Simulation summary

With r2SCAN meta-GGA, we obtain for ordered Ga₀.₈Al₀.₂P₀.₈As₀.₂ (space group Imm2, No. 44) ((010) in-plane biaxial strain of -0.8%) a mean atomic volume of 20.5 A^3/atom. With r2SCAN meta-GGA, we obtain for calcium cobalt silver germanide (CaCoAgGe₂) (space group F222, No. 22) an electronic DOS in a window of about ±0.4 eV centered on the Fermi energy of 0.432 states/eV per atom, a degree of spin polarisation around EF of -16.85 % and a largest atomic spin magnetic moment of 1.730 Bohr magnetons. With r2SCAN meta-GGA, we obtain for Al₂NP (space group Cm, No. 8) (uniaxial strain ∥ [100]: -1%) a mean atomic volume of 14.6 A^3/atom. With vdW-DF2, we obtain for WTi4 (space group C2/m) a mean atomic volume of 17.6 A^3/atom. With vdW-DF3-opt2, we obtain for BaIr2As2 (space group I4/mmm) (remark: without LO-TO splitting) a highest optical phonon frequency at Γ of 254 cm⁻¹. With AM05, we obtain for zirconium titanium oxide (Zr₄Ti₂O₃) (space group C2/m, No. 12) a calculated VBM–CBM gap of 0.00 eV. Calculations on ordered Cd₀.₅Hg₀.₂₅Zn₀.₂₅Se (space group Cm, No. 8) with r2SCAN meta-GGA yield a calculated min. direct gap of 0.622 eV. With r2SCAN meta-GGA, we obtain for Ga₇P₄N₃ (space group R3m, No. 160) a density of 4.759 g/cm³, an average nearest-neighbor distance of 2.104 angstrom, a lattice constant a of 3.577 angstrom, a c of 61.78 angstrom and a mean N-site bond distance (CN = 4) of 2.091 angstrom. With PET-MAD-S 1.6 (machine-learned potential), we obtain for LiBa2AgSb2 (space group P-6m2) a GH of 27.46 GPa, an E_Hill of 65.96 GPa, a second-order elastic constant C11 of 80.63 GPa, a second-order elastic constant C12 of 19.08 GPa, a second-order elastic constant C13 of 19.51 GPa and a second-order elastic constant C33 of 57.31 GPa. With DFT (PBEsol), we obtain for W₂MoGeC₄ (space group P3m1, No. 156) ((112̄0) in-plane biaxial strain of +1%, no out-of-plane cell relaxation) a lowest ω_opt(Γ) (< 0 if imaginary) of 50.06 cm⁻¹. With PET-OMat-S (machine-learned potential), we obtain for TlMgBiBr6 (space group P312) a second-order elastic constant C44 of 5.22 GPa, a Voigt-Reuss-Hill Poisson ratio ν_VRH of 0.327, a polycrystalline longitudinal sound velocity of 2.150 km s⁻¹, a polycrystalline shear wave velocity of 1.091 km s⁻¹ and an elastic Debye temperature θD of 108.8 K. With HSE06 hybrid DFT, we obtain for bismuth telluride (Bi₂Te₃) (space group R3̄c, No. 167) a calculated VBM–CBM gap of 0.81 eV. As measured, Bi2Te3 (tetradymite-type, R-3m) has a band gap of 0.13 eV (300 K).